DFT results

- TlLaSe2 in R-3m, temperature: 600, bands: hse06, carriers: holes, doping: 19: AMSET without the carriers' screening of phonons (r2SCAN's bands fitted to HSE06's, with spin-orbit coupling) thermoelectric power from AMSET for 10¹⁹ holes/cm³ at 600 K 247 μV/K, p-type PF_max (AMSET, 600 K) 2.4 μW/(cm K²), p-type PF_max (AMSET, best axis, 600 K) 3.1 μW/(cm K²), thermoelectric power factor (PF) anisotropy ratio, best/worst axis, with hole doping optimized for the best axis (AMSET, T = 600 K) 1.5, dimensionless figure of merit at 600 K, optimized over hole concentration, for an assumed phonon thermal conductivity 0.13
- BiTa3S6 in P-62m: r2SCAN meta-GGA theoretical band gap 0.00 eV
- CaSn2S2 in P-3m1, wavelength: 980, thickness: 1500, diameter: 20, bias: 2, gap: HSE06, bands: hse06: HSE06, with r2SCAN's spin-orbit correction theoretical photodiode band gap 0.73 eV
- CuSbTeSe in Pnma: r2SCAN+rVV10 elastic shear modulus 22 GPa, tensile modulus 57 GPa
- Li2MgCdBi2 in P-4m2: Meep, on r2SCAN+rVV10 with the gap of HSE06 wire-grid polarisation extinction ratio for 365 nm light 53.8 dB, wire-grid polarizer transmittance at 365 nm 57 %
- NaIn2S3 in P-3m1: r2SCAN meta-GGA elastic shear modulus 31 GPa, tensile modulus 78 GPa
- LuZn3Hf3F21 in C2/c: PBE0 theoretical band gap 9.08 eV
- PbGa2O4 in Pnma: DFT (PBEsol) net magnetic moment μ 0.00 μ_B/atom